Calculated properties

Task: estimate the DFT-LDA result for AsGa3N3Sc (P3m1, trigonal).
Answer: density of states within about 0.2 eV of the Fermi level 0.066 states/eV per atom

Task: estimate the HSE06+BSE result for HfO8Sr2Zr2 (C2/m, monoclinic).
Answer: binding energy of the lowest direct exciton 0.964 eV, energy of the lowest bright exciton 5.002 eV and refractive index at 589 nm with excitons 2.019

Q: What does LAK give for BaNb2O6 (Pbam, orthorhombic) (remark: doubtful: it includes the strain energy of another functional's geometry)?
A: The formation energy is -3.07 eV per atom.

Task: estimate the rVV10 result for Pt2S4Te2Zr (P3m1, trigonal) (remark: without LO-TO splitting).
Answer: highest zone-center phonon 303 cm⁻¹

Task: estimate the MACE-MPA-0 (machine-learned potential) result for CoHf4Pd (P4/mmm, tetragonal).
Answer: volume 18.6 Å³ per atom

Task: estimate the DFT-LDA result for InAlP2 (R3m) (+3% biaxial strain in the (11-20) plane).
Answer: volume 23.3 Å³ per atom

Task: estimate the r²SCAN result for Al2GaInP4 (Amm2, orthorhombic) ((001) biaxial strain, ε∥ = +1%, ε⊥ = 0).
Answer: energy relative to the unstrained cell 2.435 meV/atom and mean in-plane stress, positive in tension 1.818 GPa

Task: estimate the PET-OMat-S (machine-learned potential) result for CuMo2Ni3Ti6 (I4mm, tetragonal).
Answer: volume 14.5 Å³ per atom